Computed values

Task: estimate the LAK on r2SCAN geometries result for an In atom (bonded to 6 O at 2.11 to 2.25 Å) in amorphous In-Zn mixed oxide with a molar In-to-Zn ratio of 2:1 (defect-free quenched configuration #7) (remark: such values missed their lab check, which had only other elements; a learned potential made the glass).
Answer: quadrupole coupling C_Q of ¹¹⁵In 119 MHz

Task: estimate the LAK on r2SCAN geometries result for an In atom (bonded to 5 O at 2.10 to 2.22 Å) in amorphous In2O3 (a-In2O3) (defect-free quenched configuration #6) (remark: such values missed their lab check, which had only other elements; a learned potential made the glass).
Answer: quadrupole coupling C_Q of ¹¹⁵In 284 MHz